Computed values

With r2SCAN+rVV10//rev-vdW-DF2, we obtain for SiCl$_{2}$N(C(CH$_{3}$)(NCH$_{3}$))(CH$_{3}$)_ad → Me-amd_ad + SiCl$_{2}$_ad at the Si-terminated (011) surface of MnP-structured RhSi (b < a < c) (Me-amd: N,N'-dimethylacetamidinate) (remark: the same calculation in rev-vdW-DF2 missed its lab check) an activation energy from the adsorbed reactant of 0.67 eV.

Calculations on the reaction Me-amd* → CH3NC(CH3)NCH2* + H* on Al-terminated RuAl(100) (Me-amd: N,N'-dimethylacetamidinate) with r2SCAN+rVV10//rev-vdW-DF2 (remark: the same calculation in rev-vdW-DF2 missed its lab check) yield an activation energy from the adsorbed reactant of 1.66 eV.

With RPBE//rev-vdW-DF2, we obtain for AlH(CH$_{2}$CHCH$_{2}$)(ads) → Al(CH$_{2}$CHCH$_{2}$)(ads) + H(ads) on CoAl(110) with mixed Al/Co termination an activation energy from the adsorbed reactant of 0.04 eV.

Calculations on CH$_{3}$CH(CH$_{2}$)CH$_{3}$ ligand loss, Al(CH$_{3}$CH(CH$_{2}$)CH$_{3}$)(CH$_{2}$CHCH$_{2}$)* → Al(CH$_{2}$CHCH$_{2}$)* + CH$_{3}$CH(CH$_{2}$)CH$_{3}$*, on the Al/Ir-terminated (110) face of IrAl with rev-vdW-DF2 (remark: this method missed its lab check) yield an activation energy from the adsorbed reactant of 0.91 eV.

Calculations on the reaction SiCl2SiCl3* → SiCl3* + SiCl2* on Si-terminated C54-TiSi2(111) precovered with 8.8 Si per nm² (A = 1.36 nm²) with optB88-vdW//rev-vdW-DF2 (remark: the same calculation in rev-vdW-DF2 missed its lab check on clean surfaces' barriers; the barrier may be too high, as the path starts above the reactants' lowest state) yield an activation energy from the adsorbed reactant of 1.08 eV, a reverse reaction barrier with respect to separately adsorbed products of 1.28 eV and a transition-state energy relative to that on the clean surface, both referenced to the gas phase of 0.67 eV.

With optB88-vdW//rev-vdW-DF2, we obtain for the reaction MoH2Cp2* → MoHCp2* + H* on Mo(110) precovered with 4.6 NH per nm² (A = 1.75 nm²) (remark: the same calculation in rev-vdW-DF2 missed its lab check on clean surfaces' barriers) an activation energy from the adsorbed reactant of 0.19 eV and an E$_{a}$,app (from the gas-phase reactant) of -3.50 eV.

With r2SCAN+rVV10//rev-vdW-DF2, we obtain for the elementary step Al(Me-AMD)I* → AlI* + Me-AMD* over the Al–Ni-terminated (110) surface of NiAl (Me-amd: N,N'-dimethylacetamidinate) (remark: the same calculation in rev-vdW-DF2 missed its lab check; only an estimate, as no saddle converged; the top lies below the separated reactants or products) an activation energy from the adsorbed reactant of 0.51 eV.

With rev-vdW-DF2, we obtain for the elementary step CH$_{3}$C(C)CHCCH$_{3}$* + * → CH$_{3}$C(C)CHCCH$_{2}$* + H* on Ru(0001) (remark: this method missed its lab check) an activation energy from the adsorbed reactant of 0.35 eV.

With optB88-vdW//rev-vdW-DF2, we obtain for SiI$_{3}$(a) → SiI$_{2}$(a) + I(a) on the Si-terminated (10$\bar{1}$2) face of NbSi$_{2}$ (remark: the same calculation in rev-vdW-DF2 missed its lab check) an activation energy from the adsorbed reactant of 0.07 eV.

Calculations on CNC* dissociation into CN* and C* on Ni(111) with RPBE//rev-vdW-DF2 yield an activation energy from the adsorbed reactant of 0.59 eV.

With r2SCAN+rVV10//rev-vdW-DF2, we obtain for the elementary step cyclo[C(O)CCHCHCHCHCHCH]* → cyclo[C(O)CCCHCHCHCHCH]* + H* on the Cu(111) surface (remark: the same calculation in rev-vdW-DF2 missed its lab check) an activation energy from the adsorbed reactant of 1.46 eV.

With RPBE//rev-vdW-DF2, we obtain for the reaction SiClI3* → SiClI2* + I* on Si-terminated Mo3Si(110) (remark: the barrier may be too low, as DFT didn't follow the whole path) an activation energy from the adsorbed reactant of 0.20 eV and an E$_{a}$,app (from the gas-phase reactant) of -0.63 eV.

With r2SCAN+rVV10//rev-vdW-DF2, we obtain for the AlH$_{2}$I* → AlH$_{2}$* + I* step on the Al-terminated γ-TiAl(110) slab (remark: the same calculation in rev-vdW-DF2 missed its lab check; a bond is so stretched that an adsorbate may be little more than its pieces; the slab's lower magnetic state isn't used) an activation energy from the adsorbed reactant of 0.45 eV.

With r2SCAN+rVV10//rev-vdW-DF2, we obtain for SiH$_{2}$F(ads) → SiH$_{2}$(ads) + F(ads) on Ti$_{5}$Si$_{3}$(0001) with mixed Si/Ti termination (remark: the same calculation in rev-vdW-DF2 missed its lab check; run without spin, with rev-vdW-DF2's change with spin added; the program warned about an electronic state; the barrier may be too low, as DFT didn't follow the whole path) an activation energy from the adsorbed reactant of 0.50 eV.

With r2SCAN+rVV10//rev-vdW-DF2, we obtain for the reaction I2* → 2 I* on Si-terminated TaSi$_{2}$(10$\bar{1}$2) (remark: the same calculation in rev-vdW-DF2 missed its lab check; the saddle is mainly another motion than the bond's breaking) an activation energy from the adsorbed reactant of 0.05 eV and an E$_{a}$,app (from the gas-phase reactant) of -0.68 eV.

Calculations on SiCl$_{3}$OCH(CH$_{2}$N(CH$_{3}$)$_{2}$)(CH$_{3}$)* → dmap* + SiCl$_{3}$* on Si-terminated NiSi$_{2}$(111) (dmap: 1-dimethylamino-2-propoxide) with r2SCAN+rVV10//rev-vdW-DF2 (remark: the same calculation in rev-vdW-DF2 missed its lab check; a lower path, on which other bonds change too, may exist; only an estimate, as no saddle converged) yield an activation energy from the adsorbed reactant of 1.76 eV and an E$_{a}$,app (from the gas-phase reactant) of 0.46 eV.